Calculated properties

With DFT (r2SCAN), we obtain for InTi4N5 [I4/m] an enthalpy of formation of -1.36 eV/atom.

Calculations on Be4SnS4 [I41md] with r²SCAN+rVV10 yield an enthalpy of formation of -0.84 eV/atom.